DFT results

With r²SCAN+rVV10 shifted to the HSE06 gap, we obtain for RbBeScSe3 (space group P21/m) a n (λ = 589 nm, E at 29° to c) of 2.30, a refractive index at 589 nm in a direction 51° from the a axis of 2.52 and a refractive index for 589 nm light polarised parallel to the b-axis of 2.56.
With r²SCAN, we obtain for monoclinic Pt₈Ni₂Co (space group C2/m) a volume magnetization μ_0M of 0.50 T and a Fermi-level spin polarization of -32 %.
Calculations on monoclinic Sc₆PSe₅ (space group C2/m) with r²SCAN yield a L* (CIELAB colour) of 57, a CIE a* of 20, a CIE 1976 b* coordinate of 22 and a C*_ab of 30.
With r²SCAN, we obtain for orthorhombic Zn₂Au₃Li₃ (space group Immm) an Au 5d contribution to N(E_F) in states per eV per Au atom of 0.048 and a Zn 3d contribution to N(E_F) in states per eV per Zn atom of 0.004.
Calculations on triclinic C₁₁H₁₆Cl₂N₂OPdS (space group P-1) with r²SCAN+rVV10 yield a number of electrons in occupied 2p states per N atom of 3.5, a VBM-referenced center of mass of the occupied N 2p partial DOS of -4.62 eV, a number of electrons in occupied 1s states per H atom of 0.7, a VBM-referenced center of mass of the occupied H 1s partial DOS of -5.54 eV, a number of electrons in occupied 4d states per Pd atom of 8.8 and a VBM-referenced center of mass of the occupied Pd 4d partial DOS of -1.60 eV.
Calculations on tetragonal RhLaGeSi₂ (space group I4mm) with r²SCAN yield a R at λ = 450 nm of 51 %, a R at λ = 550 nm of 51 %, a R at λ = 633 nm of 56 % and a R at λ = 650 nm of 56 %.
Calculations on orthorhombic Zn₃NiLa (space group Cmcm) with r²SCAN yield an ε_2 at 0.5 eV excluding the intraband (Drude) term of 90, an ε_2 at 0.75 eV excluding the intraband (Drude) term of 62, an ε_2 at 1 eV excluding the intraband (Drude) term of 44, an ε_2 at 1.25 eV excluding the intraband (Drude) term of 31, an ε_2 at 1.5 eV excluding the intraband (Drude) term of 24 and an ε_2 at 2 eV excluding the intraband (Drude) term of 18.
With r²SCAN, we obtain for tetragonal Ga₃InPd₄Y₂ (space group P-4m2) an average atomic basin volume of yttrium from Bader analysis of 16.2 Å^3, an average atomic basin volume of palladium from Bader analysis of 22.0 Å^3, an average atomic basin volume of indium from Bader analysis of 19.5 Å^3 and an average atomic basin volume of gallium from Bader analysis of 16.5 Å^3.
Calculations on tetragonal ZnBa₃ON₂ (space group P4/mmm) with HSE06 yield a theoretical smallest direct gap of 1.29 eV and a theoretical band gap with SOC of 1.21 eV.
With r²SCAN, we obtain for trigonal ZnRhNi (space group P-3m1) a ρλ along the worst axis of 18.1 ×10⁻¹⁶ Ω m² and a spin polarization of the current of 72 %.
Calculations on monoclinic AlCu₂Ca₂ (space group C2/c) with r²SCAN yield a size of the Cu NMR quadrupolar coupling C_Q of 28.3 MHz, a highest nuclear quadrupole resonance frequency of copper of 14.2 MHz, an aluminum electric field gradient (V_zz) of -0.71 ×10²¹ V/m², an asymmetry parameter of the electric field gradient at Al of 0.91, a size of the Al NMR quadrupolar coupling C_Q of 2.50 MHz and a highest nuclear quadrupole resonance frequency of aluminum of 0.672 MHz.
With r²SCAN shifted to the HSE06 gap, we obtain for Li2Tl3NpF9 (space group P-3m1) a n(0) of 1.73, an electronic dielectric constant of 2.98, a n(589 nm) of 1.75, a static electronic birefringence of 0.021, a birefringence at 589 nm of 0.022 and an Abbe number V_d of 46.